First-principles data

At the TASK on r2SCAN+rVV10 geometries level, 2H-MoSe2 (P63/mmc) with Sb on 2.08% of the Se sites (6.7×10²⁰ cm⁻³) (bulk layered crystal, periodic array of neutral dopants, at the undoped r2SCAN+rVV10 lattice, no spin-orbit coupling) (remark: not checked against measurements) shows a hole Fermi energy E_v − E_F of the undoped host at equal hole density in the rigid-band approximation of 0.305 eV and a N(E_F) of the undoped host with rigid bands at the same hole concentration of 3.7e+21 per eV per cm³.
According to DFT (PBEsol), diffusion of the pair of substitutional Ti and a vacancy on Si sites along the (110) twin boundary in MnP-type NiSi (remark: not checked against measurements) has a ΔE_seg (reference: same defect in bulk NiSi, negative = segregation favored) of -1.50 eV.
According to HSE06 ΔSCF on r2SCAN geometries, a random atom in In-Zn-O in the amorphous phase (In:Zn at. ratio 1:1) (non-defective) (remark: not checked against measurements; a learned potential made the glass) has an average O 1s BE shift for the 13 sites with 3 In and 1 Zn nearest neighbors (vs. the O mean in the defect-free film) of -0.04 eV, a mean shift in O 1s core-electron binding energy (ΔCEBE) across the 6 sites whose first coordination shell is 4 In, measured from the O average in the defect-free film of -0.09 eV, an average O 1s BE shift for the 8 sites with 1 In and 3 Zn nearest neighbors (vs. the O mean in the defect-free film) of -0.05 eV, a Zn 2p core-level shift (CLS) averaged over 14 sites and referenced to the mean Zn binding energy in the defect-free film of 0.04 eV, a Zn 2p BE shift vs. the defect-free film's Zn mean (lowest of 14 sites) of -0.32 eV and a Zn 2p chemical shift with respect to the average Zn 2p binding energy in the defect-free film, highest of 14 sites of 0.41 eV.
At the r2SCAN meta-GGA level, ZnO (P63mc) (wurtzite structure, in compression along [10-10], other stresses relaxed) shows a length of the most stretched Zn–O bond at 0% compressive strain of 1.973 Å, a length of the most stretched Zn–O bond at 0.8% compressive strain of 1.972 Å, a length of the most stretched Zn–O bond at 2% compressive strain of 1.970 Å, a length of the most stretched Zn–O bond at 4% compressive strain of 1.968 Å, a length of the most stretched Zn–O bond at 6% compressive strain of 1.968 Å and a length of the most stretched Zn–O bond at 8% compressive strain of 1.969 Å.
At the harmonic transition-state theory on optB88-vdW//rev-vdW-DF2 level, H transfer from H₂O* to hfac* to form Hhfac* and OH* on the Rh(100) surface (Hhfac: hexafluoroacetylacetone (enol), hfac: hexafluoroacetylacetonate) (remark: the same calculation in rev-vdW-DF2 missed its lab check on barriers; a lower minimum lies just before the saddle) shows a log10 of the forward rate constant in s⁻¹ at 200 °C, per site at unit coverages of 10.8, a log10 of the forward rate constant in s⁻¹ at 300 °C, per site at unit coverages of 10.8 and a log10 of the forward rate constant in s⁻¹ at 400 °C, per site at unit coverages of 10.7.
At the r2SCAN+rVV10 on r2SCAN geometries level, the recoil ejection of W from the surface of surface obtained by adding 1.2 O atoms per nm² to bare W(110) (W launched straight out along the surface normal, 10×W-W + 1×W-O bonds, 1.16 Å under the highest atom, A = 0.85 nm², T = 0 K) (remark: the same calculation in r2SCAN missed its lab check on differences between elements' cohesive energies; the free atom's calculated spin isn't the real one's) shows a rigid dissociation energy for loss of neutral W (no atoms relaxed) of 10.71 eV.
At the ωB97M-V/SMD//B3LYP-D4 level, aqueous Si-O bond scission in Si(OSiH₃)(CH₃)₂-OSiH₃ (low-k OSG cluster model) by 2 HF (with 3 extra waters treated explicitly, 1 mol L⁻¹ preassembled etchant, direct pathway involving no adduct) (remark: this method missed its lab check) shows a ΔG‡(25 °C, largest rise from reactants or any earlier minimum) of 77.3 kJ/mol and a base-10 logarithm of the per-bond Eyring rate in s⁻¹ at 25 °C and a pre-associated etchant concentration of 1 mol L⁻¹ of -0.7.
According to r2SCAN on r2SCAN+rVV10 geometries, an N atom (bonded to H, C and Si; accepting an H bond from O) of intact adsorbed SiH2(NHtBu)2 on hydroxylated monoclinic ZrO₂(-111) surface (4.5 bridging OH/nm²) (areal coverage of 0.75 per square nanometer) (remark: a bond of the surface opens) has a ground-state Bader charge of N of -1.55 e, a Bader charge of N with the core hole (hole charge included) of -1.35 e and a core-hole-induced increase in the adsorbate's Bader electron count (overestimates CT) of 0.20.
According to r2SCAN meta-GGA, the 13 O atoms (those within 4 Å of the defect) at an O vacancy (charge 0; the missing O was bonded to 3 In; nearest metals In at 1.8 Å, In at 2.0 Å, In at 2.5 Å, Zn at 3.4 Å and Ga at 3.5 Å) in In-Ga-Zn oxide (amorphous, 2:3:1 metal atomic ratio) (remark: not checked against measurements; a learned potential made the glass) has an initial-state ⟨E_B(defect) − E_B(no defect)⟩ for the O 1s level of the same atoms of 0.06 eV.
According to optB86b-vdW on r2SCAN geometries, scandium diffusion by exchange with a vacancy in osmium (No. 194) (occupying the Os lattice site, associated with a missing Os atom) (remark: not checked against measurements) has an activation energy for migration within the (001) plane of 3.01 eV, an upper bound on the migration barrier for three-dimensional diffusion of 3.10 eV, a highest saddle-point energy for solute jumps, relative to the most stable solute–vacancy pair of 1.11 eV and a vacancy–solute binding energy, positive for attraction of 0.34 eV.
According to r2SCAN+rVV10, the etch step (*N)3Si(OH) + H2O(g) + H2O(g) → (*N)2Si(OH)2 + *NH + H2O(g) (H2O breaking the Si-N back bond, with a second H2O as the proton's relay) on β-Si₃N₄(10-10) (NH₂: 4.5 nm⁻², NH: 4.5 nm⁻²) (simulation cell of 1.32 nm²) has a zero-point energy term ΔZPE in the reaction barrier from the adsorbed state of -0.11 eV, a zero-point energy difference, transition state minus isolated reactants of 0.09 eV, a zero-point contribution to the pre-reaction co-adsorption energy of the two molecules of 0.20 eV and a zero-point vibrational energy (ZPVE) correction to the reaction energy, with reactants and products at infinite separation of 0.11 eV.
According to harmonic transition-state theory on RPBE//rev-vdW-DF2, the reaction Mo(C6H6)(CO)3* → Mo(cyclo[CCHCHCHCHCH])(CO)3* + H* on Mo(110) precovered with 1.7 C6H6 per nm² (1.75 nm² cell) (remark: the barrier may be too high, as the path starts above the reactants' lowest state; may be too fast, as any rise to the separated fragments isn't counted) has a lg(k_fwd/s⁻¹) at 200 °C of -11.6, a lg(k_fwd/s⁻¹) at 300 °C of -7.2, a lg(k_fwd/s⁻¹) at 400 °C of -4.1 and a log10(reaction probability per collision from the gas) at 300 °C, site blocking by the layer ignored of -6.8.
At the r2SCAN meta-GGA level, an O atom (bonded to 2 In and 2 Zn at 1.96 to 2.23 Å) in In-Zn-O in the amorphous phase (In:Zn at. ratio 1:2) (undefected host, quenched structure no. 5) (remark: such values missed their lab check; a learned potential made the glass) shows a ¹⁷O quadrupolar coupling constant C_Q of 2.82 MHz and a η_Q of 0.62.
According to HSE06 on r2SCAN geometries, a Zn atom (neighbours O at 1.97, 1.98 and 2.00 Å; nearest metal Zn at 2.81 Å; 1.9 Å from the defect) at an O vacancy with one H 2.0 Å away (charge 0; as H on metal; the missing O was bonded to 4 Zn; the metals nearest to the vacant site are Zn at 1.9 Å, Zn at 1.9 Å, Zn at 2.3 Å, Zn at 2.4 Å and Zn at 3.4 Å) in In-Zn-O in the amorphous phase (In:Zn at. ratio 1:5) (remark: not checked against measurements; a learned potential made the glass; it may ionize in a larger cell; the isotropic part lacks core polarization; this form is never the stable one in HSE06) has a zinc-67 isotropic hyperfine constant of 220 MHz, a zinc-67 principal hyperfine parameter A of smallest magnitude of 212 MHz, a principal ⁶⁷Zn HFCC (middle in magnitude) of 213 MHz and a zinc-67 principal hyperfine parameter A of largest magnitude of 236 MHz.
At the G0W0@ωB97X-D3(BJ)//ωB97X-D3(BJ) level, gaseous In(tBu)2 (name: bis(tert-butyl)indium) (remark: not checked against measurements) shows a binding energy of occupied level 1 counted down from the HOMO, degenerate levels counted once of 6.5 eV, a binding energy of occupied level 2 counted down from the HOMO, degenerate levels counted once of 7.5 eV, a binding energy of occupied level 3 counted down from the HOMO, degenerate levels counted once of 8.1 eV, a binding energy of occupied level 4 counted down from the HOMO, degenerate levels counted once of 10.5 eV, a binding energy of occupied level 5 counted down from the HOMO, degenerate levels counted once of 11.2 eV and a binding energy of occupied level 6 counted down from the HOMO, degenerate levels counted once of 11.6 eV.
At the RPBE at r2SCAN's lattice level, a complex of substitutional yttrium on the germanium site and substitutional phosphorus on the germanium site in α-quartz germanium dioxide (charge 0, C1 symmetry, local vibrational mode: the highest of 9, mainly a stretch of O-P) (remark: its lab check passed, but had no case like this) shows a harmonic vibrational wavenumber of 1148 cm⁻¹.